Computed values

C on Ga's site with added H near the interface of Al2O3 on GaN(0001), depth 1.3 Å in the GaN, Ga-polar (0001) face against Al2O3, interface 1; r2SCAN meta-GGA (remark: one site in one model; a metastable level in HSE06; the passivant doesn't stay bonded at the defect; the same calculation in HSE06 missed its lab check); Et − Ev (+1/0), GaN 0.62 eV
interstitial O near the Al2SiO5/GaN(0001) interface, 4.6 Å into a-Al2SiO5, interface 2 = N-face (000-1) GaN in contact with Al2SiO5, 2 Al + 1 O bonding in the 0 charge state, 2 Al bonding in the -2 charge state; HISS (remark: one site in one model; a metastable level in HSE06; its depth differs with its charge; the same calculation in HSE06 missed its lab check); Et − Ev (0/-1), GaN 1.90 eV
Ga vacancy near the pseudomorphic Al0.25Ga0.75N/GaN(0001) interface, depth 6.2 Å in GaN, interface 1 = Ga-polar (0001) GaN meeting Al0.25Ga0.75N, 4 N nearest neighbours; r2SCAN meta-GGA (remark: one site in one model; a metastable level in HSE06; a broken-symmetry spin state; the same calculation in HSE06 missed its lab check); Et − Ev (+1/0), GaN 0.06 eV
N vacancy close to the Si3N4/GaN interface for the two polar orientations of GaN, depth 1.4 Å in the GaN, Ga-polar (0001) face against Si3N4, interface 1; HISS (remark: one site in one model; the same calculation in HSE06 missed its lab check); Et − Ev (+3/+1), GaN 0.86 eV
C_Ga defect near the interface of SiO2 with the polar faces of GaN, depth 3.7 Å in the GaN, Ga-polar (0001) face against SiO2, interface 1; r2SCAN meta-GGA (remark: one site in one model; one charge is only metastable; the same calculation in HSE06 missed its lab check); Et − Ev (+2/+1), GaN -0.14 eV; Et − Ev (0/-1), GaN 2.57 eV
Ga vacancy near the pseudomorphic Al0.5Ga0.5N/GaN(0001) interface, 4.2 Å into the GaN from interface 2 (N-face (000-1) GaN against Al0.5Ga0.5N), site bonded to 4 N; HISS (remark: one site in one model; the same calculation in HSE06 missed its lab check); Et − Ev (0/-1), GaN 1.80 eV; Et − Ev (-1/-2), GaN 2.27 eV; Et − Ev (-2/-3), GaN 2.70 eV